Simulation summary

[r²SCAN] BCaRh3Si [P-6m2, no. 187]: density = 7.30 g/cm³, cohesive energy = 5.62 eV/atom, states at Fermi level = 0.39 per eV per atom
[r²SCAN] BeGdRh2Si [I4mm, no. 107]: density = 8.45 g/cm³, energy above competing phases = 0 meV/atom, cohesive energy = 5.59 eV/atom, states at Fermi level = 0.47 per eV per atom
[PBE] CaO6Sr [Pm-3, no. 200]: density = 3.65 g/cm³, energy above competing phases = 57 meV/atom, cohesive energy = 4.17 eV/atom, states at Fermi level = 0.32 per eV per atom
[r²SCAN+U] AgF6FeRb2 [Fm-3m, no. 225]: density = 4.58 g/cm³, energy above competing phases = -15 meV/atom
[r²SCAN+rVV10] KNaSeF6 [P312]: density = 2.84 g/cm³, energy above competing phases = 79 meV/atom, cohesive energy = 3.48 eV/atom
[r²SCAN] hexagonal CoNiP: density = 7.80 g/cm³, energy above competing phases = 86 meV/atom, cohesive energy = 4.68 eV/atom, states at Fermi level = 0.49 per eV per atom
[r²SCAN+rVV10] Br2NbS2 [P-1, no. 2]: density = 4.30 g/cm³, energy above competing phases = -52 meV/atom, cohesive energy = 4.19 eV/atom
[r²SCAN+D4] C2Cl3N [P2_1/m, no. 11]: density = 1.85 g/cm³, energy above competing phases = 283 meV/atom
[r²SCAN] half-Heusler CdLiP [F-43m, no. 216]: density = 4.42 g/cm³, cohesive energy = 2.58 eV/atom
[r²SCAN] MnNi2Ta6 [I4/mcm, no. 140], non-spin-polarized: density = 14.94 g/cm³, cohesive energy = 6.83 eV/atom, states at Fermi level = 1.00 per eV per atom
[r²SCAN] Cd3HgO4 [C2, no. 5]: density = 9.02 g/cm³, energy above competing phases = 17 meV/atom, cohesive energy = 2.92 eV/atom
[r²SCAN+U] CaLaO6TcV [Pc, no. 7]: density = 5.91 g/cm³
[r²SCAN+U] ClF2Fe [C222_1, no. 20]: density = 3.65 g/cm³, energy above competing phases = 67 meV/atom
[r²SCAN] BeLiSb [F-43m, no. 216]: density = 4.50 g/cm³, energy above competing phases = -9 meV/atom, cohesive energy = 2.98 eV/atom
[PBE] indium molybdate [R3, no. 146]: density = 3.28 g/cm³, energy above competing phases = -34 meV/atom, cohesive energy = 5.46 eV/atom
[optB86b-vdW] BiFO2Pb [P4/nmm, no. 129]: density = 9.55 g/cm³
[r²SCAN] copper monosulfide [R-3m, no. 166]: density = 4.55 g/cm³, energy above competing phases = 59 meV/atom, cohesive energy = 3.66 eV/atom, states at Fermi level = 0.38 per eV per atom [expt.: CuS (P63/mmc): cohesive energy = 668 kJ/mol (heats of formation); CuS (covellite, P63/mmc): density = 4.68 g/cm³ (specific gravity)]
[r²SCAN+U] FeMnO4Si [Ima2, no. 46]: density = 4.59 g/cm³, energy above competing phases = 39 meV/atom [expt.: FeMnO4Si (olivine, Pnma): density = 4.249 g/cm³ (298 K, X-ray diffraction)]
[r²SCAN] AgBi2FeS5 [P2/m, no. 10]: density = 5.55 g/cm³, cohesive energy = 3.37 eV/atom
[PBE] AuPS4 [P4_2/mcm, no. 132]: density = 2.35 g/cm³, energy above competing phases = -53 meV/atom, cohesive energy = 3.32 eV/atom
[r²SCAN] L12 Cu3Pd: density = 9.96 g/cm³, energy above competing phases = -11 meV/atom, cohesive energy = 4.04 eV/atom, states at Fermi level = 0.37 per eV per atom
[r²SCAN] Cs3AuF4 [Pm-3m]: density = 5.76 g/cm³, energy above competing phases = 312 meV/atom, cohesive energy = 3.21 eV/atom
[PBE] scheelite-type strontium chromate: density = 3.93 g/cm³, energy above competing phases = 25 meV/atom, cohesive energy = 5.44 eV/atom [expt.: SrCrO4 (P21/c): density = 3.9 g/cm³]
[r²SCAN+rVV10] LiAuS [Cmme]: density = 6.98 g/cm³, energy above competing phases = 17 meV/atom, cohesive energy = 3.61 eV/atom
[PBE] FeRuSi2 [Fm-3m]: density = 7.55 g/cm³, energy above competing phases = 72 meV/atom, cohesive energy = 5.70 eV/atom, states at Fermi level = 0.13 per eV per atom
[r²SCAN] NaNiF3 [R3]: density = 4.01 g/cm³, energy above competing phases = 17 meV/atom, cohesive energy = 4.23 eV/atom
[r²SCAN] LuO8Ta2Y [C2, no. 5]: density = 8.63 g/cm³, energy above competing phases = 5 meV/atom, cohesive energy = 7.43 eV/atom
[PBE] MgMo6S8 [R-3]: density = 5.18 g/cm³, energy above competing phases = 45 meV/atom, cohesive energy = 5.03 eV/atom, states at Fermi level = 0.59 per eV per atom
[r²SCAN] As6Ru7Sc4 [Im-3m, no. 229]: density = 8.35 g/cm³, energy above competing phases = -30 meV/atom, cohesive energy = 5.42 eV/atom, states at Fermi level = 0.57 per eV per atom
[r²SCAN] Cs3H5Mg [I4/mcm, no. 140]: density = 3.22 g/cm³, energy above competing phases = -4 meV/atom, cohesive energy = 2.03 eV/atom
[r²SCAN] AlBe2Mn2 [I4/mmm, no. 139]: density = 4.16 g/cm³, cohesive energy = 3.38 eV/atom, states at Fermi level = 0.382 per eV per atom
[PBE] BaPtSn3 [I4mm]: density = 8.23 g/cm³, energy above competing phases = -94 meV/atom, cohesive energy = 4.07 eV/atom, states at Fermi level = 0.36 per eV per atom